First-principles data

Crystal	Space group	System	Theory	Remark	Result
Co$_{9}$ZnGa$_{2}$	P4/mmm, #123	under 4 GPa	PBEsol	-	density of states within about 0.4 eV of the Fermi level 1.441 states/eV per atom; spin polarisation near the Fermi level -70.64 %; largest spin moment on one atom 1.532 μB
CaSe2	C2/c	-	TM	doubtful	mean electron effective mass 0.20 electron masses